## Pb4SnSeTe2S2 [#44]
MS2 results
remark: doubtful: it includes the strain energy of another functional's geometry
alloy formation enthalpy from the Imm2 parent compounds Pb4SnSeTe4 and Pb4SnSeS4: 36.04 meV atom⁻¹